At the DFT (r2SCAN) level, Bi1 O3 Sr1 (R-3, No. 148) shows a formation energy of -2.0 eV/atom. According to r²SCAN+rVV10, NbMo2Te4Se2 (R3m) has a formation energy of -0.5 eV/atom.